Calculated properties

Q: What does r2SCAN give for a periodically ordered alloy containing 1 Ga_Ge per 16 Ge lattice sites in germanium (space group Fd-3m) (cell formula Ge15Ga, SG R3m, charge 0, tensile axis [111], other σ_ij = 0)?
A: The distance between the Ge-Ge neighbours that the load stretches most (at 12.5% tensile strain) is 2.712 Å, the distance between the Ge-Ge neighbours that the load stretches most (at 15% tensile strain) is 2.779 Å, the distance between the Ge-Ge neighbours that the load stretches most (at 17.5% tensile strain) is 2.860 Å, the distance between the Ge-Ge neighbours that the load stretches most (at 18.6% tensile strain) is 2.904 Å, the distance between the Ge-Ge neighbours that the load stretches most (at 20% tensile strain) is 2.953 Å and the distance between the Ge-Ge neighbours that the load stretches most (at 22.5% tensile strain) is 3.054 Å.

Task: estimate the DD-RSH-CAM result for Er on Si's site in Si2CN4 (space group Aea2) (remark: this method missed its lab check on levels).
Answer: zero phonon line (electron capture at charge 0) 5.77 eV, relaxation energy (electron capture at charge 0) 0.70 eV, mean phonon energy (electron capture at charge 0) 84 meV, classical barrier to nonradiative capture (electron capture at charge 0) 9.14 eV, emission peak if radiative (electron capture at charge 0) 5.07 eV and emission width at 300 K (electron capture at charge 0) 0.59 eV

Task: estimate the r²SCAN on r²SCAN+rVV10 geometries result for an O atom (bonded to Mo, and to Hf of the surface; one of 2 alike) of intact adsorbed MoO2Cl2 on am-HfO2 with a surface F concentration of 6.7 at./nm² (adsorbed at a surface density of 0.84 × 10¹⁴ per cm²) (remark: one small patch, and a learned potential made the glass; the surface is metastable, as it has a lower form; at best metastable, as a reacted form is lower; less sure, as electrons probably drifted into a level that the hole pulls down).
Answer: Bader charge of O (with the core hole, counting its charge) -0.58 e and adsorbate's gain of Bader electrons with the core hole (which overstates the charge transfer) 0.32

Q: What does PBE0-D3(BJ)/SMD//B3LYP-D4 with no outer waters give for the aqueous conversion of [Bi(H3SiO4)(OH)(H2O)5]⁺ (distorted pentagonal bipyramidal, singlet, ligand bound by 1 O, protonated at O ×3) to [Bi(H3SiO4)(OH)(H2O)3]⁺ (square pyramidal, singlet, ligand bound by 1 O, protonated at O ×3) (balanced by liquid water; ligand, in any protonation state: silicate) (remark: not checked against measurements)?
A: The standard Gibbs energy change at 25 °C is -18.6 kJ/mol.

Task: estimate the RPBE on r²SCAN geometries result for vacancy-mediated migration of Cu in orthorhombic rhodium monosilicide (space group Pnma) (Si-substitutional, in a pair with V_Si, axes chosen so that c > a > b) (remark: the same calculation in r2SCAN missed its lab check).
Answer: activation energy of diffusion at a fixed vacancy concentration 0.32 eV

Task: estimate the HSE06 result for a Mn atom occupying a Si lattice site (Mn_Si) in 3C-carborundum (space group F-43m) (3C polytype, charge -2, spin 5/2, about Td symmetry, nucleus: C with 4 Si at 1.88 to 1.89 Å, 5.66 Å from the atom with the most spin, mean of 4 alike).
Answer: isotropic ¹³C hyperfine coupling a 0.44 MHz, axial ¹³C hyperfine coupling b (A∥ = a + 2b) 0.09 MHz and net spin on the atom (in its Voronoi cell) 0.001 electrons

Q: What does binary-encounter-Bethe (BEB) theory on G0W0 levels//ωB97X-D3(BJ) give for gaseous Sb2 (name: diantimony) (remark: not checked against measurements)?
A: The electron-impact ionization rate coefficient (Maxwellian electrons, kT = 2 eV) is 1.4e-15 m³/s, the electron-impact ionization rate coefficient (Maxwellian electrons, kT = 3 eV) is 7.8e-15 m³/s, the electron-impact ionization rate coefficient (Maxwellian electrons, kT = 5 eV) is 3.5e-14 m³/s and the electron-impact ionization rate coefficient (Maxwellian electrons, kT = 10 eV) is 1.2e-13 m³/s.

Task: estimate the r²SCAN on HSE06 geometries result for a Co atom occupying a Ti lattice site (Co_Ti) in anatase titanium(IV) oxide (charge +1, spin 1, about Cs symmetry, nucleus: O with 3 Ti at 1.92 to 1.99 Å, 4.22 Å from the atom with the most spin, mean of 2 alike) (remark: a lower, rearranged state exists).
Answer: quadrupole coupling eQVzz/h of ¹⁷O -0.97 MHz and net spin on the atom (in its Voronoi cell) 0.029 electrons

Task: estimate the BEEF-vdW on rev-vdW-DF2 geometries result for an ordered monolayer of the alkyne C6H10 (R-C≡CH → RCC* + ½ H2, R = butyl) on (111) face of bare aluminum (grafting density 4.84 molecules/nm², 1 per simulation cell) (remark: not checked against measurements).
Answer: work function of the uncoated surface 4.32 eV

Q: What does RPBE at r²SCAN's lattice give for a N–O defect pair (N_P–O_P) in indium monophosphide (charge +1, Cs symmetry, local vibrational mode: the highest of 6, mainly a stretch of In-N) (remark: the structure may be metastable in r2SCAN)?
A: The harmonic wavenumber (64-site cell, one k-point) is 468 cm-1.

Q: What does HISS + transition-state theory with a kT/h prefactor give for an O dangling bond backed by a single Si near the interface of amorphous SiO2 deposited on monolayer MoS2 (2.4 Å into the amorphous SiO2 from interface 2, total charge 0, reaction: O-H → bare O + H on a nearby anion) (remark: one path at one site in one model; an end point may not be fully relaxed; not checked against measurements)?
A: The log10 of the zero-point-corrected forward rate per second (at 125 °C) is -18.9 and the log10 of the zero-point-corrected forward rate per second (at 400 °C) is -5.7.

Q: What does r2SCAN give for a Zn atom (bonded to 4 O; 2.93 Å from the defect) at an O vacancy (charge +2; the missing O was bonded to 3 Ga; nearest metals Ga at 2.1 Å, Ga at 2.1 Å, Ga at 2.6 Å, Ga at 2.8 Å and Zn at 2.9 Å) in a-GaZnO (Ga:Zn = 2:1) (remark: such values missed their lab check; a learned potential made the glass)?
A: The quadrupole coupling C_Q of ⁶⁷Zn is 24.7 MHz and the field-gradient asymmetry η is 0.14.